Sr2CoF6 in Cmce by PBE+U → largest spin moment on one atom 2.790 μB
Cu3Au-type MnZn3 by GGA-PBE (remark: not the ground state) → density 7.531 g/cm³, mean distance to the nearest neighbour 2.695 Å, lattice constant a 3.811 Å, mean distance from the Mn site to its 12 nearest neighbours 2.695 Å [experiment: a = 3.85 Å (L1_2, alpha, stable below 320 C)]
HfTiNbN3 (hafnium titanium niobium nitride) in #156 by GGA-PBE → volume 10.7 Å³ per atom
CuCdZn4O6 (copper cadmium zinc oxide) in #8 by SevenNet-l3i5 (machine-learned potential) → formation energy -1.15 eV per atom
α-quartz O2Si by GGA-PBEsol → bulk modulus 32 GPa [experiment: bulk modulus = 37 GPa (α-quartz)]
SnGeSi4O12 in C2, -2% biaxial strain in the (001) plane by GGA-PBE → volume 13.7 Å³ per atom
O4SiSn in #14 by rigid-ion Morse (force field) → volume 10.1 Å³ per atom
LaO2TeTi in #123 by LDA → density of states within about 0.2 eV of the Fermi level 0.445 states/eV per atom
MgCrAs (magnesium chromium arsenide) in #62 by GGA-PBE → volume 17.2 Å³ per atom
InAuAlAs3 in Cm by GGA-PBEsol → density of states within about 0.2 eV of the Fermi level 0.454 states/eV per atom
Bi5SbSeTe8, sheet, +2% biaxial strain in its plane by MS2 → ionization potential 5.41 eV
MnFeO3 in R3c, at 3 GPa by PET-OMat-S (machine-learned potential) → volume 10.5 Å³ per atom
Cs2SnBr3I3 in Fmm2, +1.5% biaxial strain in the (001) plane by PET-MAD-S 1.6+D3(BJ) (machine-learned potential) → volume 39.7 Å³ per atom
Ca2TiTaO6 in I4/m by revPBE → density of states within about 0.2 eV of the Fermi level 0.250 states/eV per atom
LiBeP (lithium beryllium phosphide) in #129, +0.5% biaxial strain in the (001) plane by GGA-PBEsol → energy relative to the unstrained cell 0.322 meV/atom, mean in-plane stress, positive in tension 0.859 GPa
Sr3HfMn2O9 in P4mm, -2.25% biaxial strain in the (001) plane by GGA-PBEsol → volume 11.8 Å³ per atom